Within rev-vdW-DF2, monoclinic ordered HfZrGe0.5Si0.5 (C2, no. 5) is found to have a density of states within about 0.4 eV of the Fermi energy of 0.525 states/eV per atom and a mixing enthalpy with respect to I422 Hf4GeSi and I422 Zr4GeSi of -6.639 meV per atom. tetragonal ordered Mg2.5Cd0.5Pt2Au (I4/mmm, no. 139) (at 10 GPa) was studied in DFT (LDA), where its density of states within about 0.4 eV of the Fermi energy equals 0.226 states/eV per atom. Within hybrid DFT (HSE06), monoclinic Cu2 Ga1 Pt3 (P2/m, no. 10) is found to have a density of states within about 0.4 eV of the Fermi energy of 0.256 states/eV per atom. Within MS-PBEl, Lu2InSn3O6 (C2/m) is found to have a density of states within about 0.4 eV of the Fermi energy of 0.129 states/eV per atom. Within rev-vdW-DF2, monoclinic Hf2 N6 Ti3 Zr1 (C2/m, no. 12) (+0.8% uniaxial strain along [100]) is found to have a density of states within about 0.4 eV of the Fermi energy of 0.401 states/eV per atom. Within DFT (r2SCAN), orthorhombic Pb1 Rh2 Si1 Y2 (Imma, no. 74) is found to have a density of states within about 0.4 eV of the Fermi energy of 0.663 states/eV per atom, a highest phonon frequency at q = 0 for the cell used in the calculation of 309.0 cm⁻¹ and a mixing enthalpy with respect to P4/nmm YRhSi and P4/nmm YRhPb of 59.16 meV per atom. 4Hb-tantalum disulphide (-2.25% biaxial strain in the (11-20) plane, other dimensions held) was studied in rVV10, where its density of states within about 0.4 eV of the Fermi energy equals 0.526 states/eV per atom, its strain energy equals 8.791 meV per atom and its ⟨σ_∥⟩ (tension positive) equals -3.368 GPa. Y2LuCd3 (P-3m1) was studied in DFT (LDA), where its density of states within about 0.4 eV of the Fermi energy equals 0.912 states/eV per atom. Within hybrid DFT (HSE06), tetragonal Ba1 Ga1 Si1 (P4/nmm, no. 129) is found to have a density of states within about 0.4 eV of the Fermi energy of 0.352 states/eV per atom and a highest phonon frequency at q = 0 for the cell used in the calculation of 272.7 cm⁻¹. Within hybrid DFT (HSE06), tetragonal Mg1 Zn1 Zr1 (P4/nmm, no. 129) is found to have a density of states within about 0.4 eV of the Fermi energy of 0.465 states/eV per atom. Within HSEsol, Nb5Cr (Cmmm) is found to have a density of states within about 0.4 eV of the Fermi energy of 0.929 states/eV per atom and a highest phonon frequency at q = 0 for the cell used in the calculation of 264.7 cm⁻¹. Within DFT-PBEsol, cubic Al1 Au1 Mg1 (F-43m, no. 216) is found to have a density of states within about 0.4 eV of the Fermi energy of 0.386 states/eV per atom and a highest phonon frequency at q = 0 for the cell used in the calculation of 281.0 cm⁻¹. Fe3Co2 (Fmmm) was studied in DFT (r2SCAN), where its density of states within about 0.4 eV of the Fermi energy equals 0.484 states/eV per atom, its spin polarization ratio near the Fermi energy equals -45.45 % and its highest spin moment of any atom equals 2.879 μ_B. SnW4S3Se7 (P3m1) (on the lattice of SnPt4S3Se7) was studied in DFT (r2SCAN), where its density of states within about 0.4 eV of the Fermi energy equals 0.540 states/eV per atom. Within r2SCAN+D3(BJ), YAlHfN2 (C2/m) is found to have a density of states within about 0.4 eV of the Fermi energy of 0.386 states/eV per atom and a highest phonon frequency at q = 0 for the cell used in the calculation of 559.2 cm⁻¹. Within r2SCAN+D3(BJ), TiWRhGa (Imm2) is found to have a density of states within about 0.4 eV of the Fermi energy of 1.169 states/eV per atom.